Simulation summary

## ordered Sc₀.₅In₀.₅N (space group R3̄m), uniaxially strained by -0.8% along [0001]
GGA-PBEsol results
remark: doubtful
harmonic mean of the directional hole effective masses: 0.400 m_0

## TaWSi₄ (space group Cmme)
GGA-PBE results
density of states within about 0.4 eV of the Fermi energy: 0.234 states/eV per atom

## Co₂FeLi₃O₆ (space group C2/m)
PBE+U results
volume per atom: 8.6 Å³/atom

## thortveitite-type magnesium diphosphate, (001) biaxial strain, ε∥ = +1.6%, ε⊥ = 0
GGA-PBEsol results
remark: doubtful
strain energy: 3.811 meV/atom

## Ta4NbCrC4 (space group C2/m)
PET-OMat-S (machine-learned potential) results
volume per atom: 12.5 Å³/atom

## CdTeMoO₆ (space group P4̄2₁m), +2.4% equibiaxial strain in (001)
PBE+D3(BJ) results
cell parameter a: 5.425 Å
c-axis length: 8.922 Å
density: 5.464 g/cm3
mean distance to the closest neighbouring atom: 1.881 Å
minimum distance from Te to its nearest neighbors: 1.910 Å
longest Te–neighbour distance in the first coordination sphere: 2.215 Å
measured: unstrained CdTeMoO6 (tetragonal, P-421m): a = 5.286 Å, density = 5.682 g/cm³ (X-ray density from lattice parameters)

## Al₂B₄N₅P (space group Cm)
GGA-PBEsol results
density of states within about 0.4 eV of the Fermi energy: 0.090 states/eV per atom

## Hg2CuTi-type CoMn₂Ge, +1% [001] uniaxial strain, lateral dimensions fixed
DFT-LDA results
density of states within about 0.2 eV of the Fermi energy: 0.857 states/eV per atom
avg. Fermi velocity vF: 1.250 10⁵ m/s
spin polarization near EF: 92.67 %
largest single-site spin moment (m_max): 2.488 μ_B
strain energy: 1.127 meV/atom
uniaxial normal stress (compression negative): 3.082 GPa

## ordered CuI₀.₂₅Cl₀.₇₅ (space group P4̄3m)
r²SCAN results
calculated direct band gap: 1.023 eV

## Pb₃Ge₂Se₅ (space group R3̄m), at 2 GPa
PET-OMat-S (machine-learned potential) results
volume per atom: 26.0 Å³/atom

## BaCaHf2O6 (space group I-42m)
GGA-PBE results
volume per atom: 14.0 Å³/atom

## cubic perovskite strontium tin oxide
GGA-PBEsol results
ν_VRH: 0.250
longitudinal wave speed cL in a polycrystal: 6.696 km s⁻¹
polycrystalline shear wave velocity: 3.865 km s⁻¹
θD^el: 537.5 K